Task: estimate the PET-MAD-S 1.6 (machine-learned potential) result for neutral v_Sn (site 1 of 3) in Sr2AuCu3Sn4 (#115) (30-atom cell, from the pure elements).
Answer: energy of formation 1.4 eV

Task: estimate the r2SCAN+SOC result for the (11-20) surface of Y2PtTe (R3m) (8.3 Å film) (remark: doubtful: it includes the strain energy of another functional's geometry).
Answer: E_surf 1.1 J m-2

Task: estimate the DFT (r2SCAN) result for ordered Sc0.375Ga0.625N (#119).
Answer: electron effective mass m* 0.26 m₀

Q: What does DFT-PBEsol give for Sn_Cu in Cu2SiS3 (#36) (1 in 12) (remark: doubtful)?
A: The computed largest energy gap near the Fermi level is 0.319 eV.
Experimentally, undoped Cu2SiS3 (phase not stated) has a band gap of 2.56 eV.